At the DFT (r2SCAN) level, Sn2Rh5Ge (Pbam, orthorhombic) shows a computed band gap of 0.00 eV.
According to hybrid DFT (HSE06), calcite-type gallium borate has a computed band gap of 6.26 eV.
According to hybrid DFT (HSE06), ZnBeGe2N4 (I-4) has a computed band gap of 3.83 eV.
According to hybrid DFT (HSE06), K2HgZnF6 (Fm-3m) has a computed band gap of 3.72 eV.
At the DFT (r2SCAN) level, Ni6CoSb (P4/mmm, tetragonal) shows a computed band gap of 0.00 eV.
According to hybrid DFT (HSE06), gadolinium oxycarbonate (Ama2, orthorhombic) has a computed band gap of 5.96 eV.
At the hybrid DFT (HSE06) level, thermessaite (K2AlSO4F3) shows a computed band gap of 7.96 eV.
At the r2SCAN+U level, nickel selenate (C2/c, monoclinic) shows a computed band gap of 2.89 eV.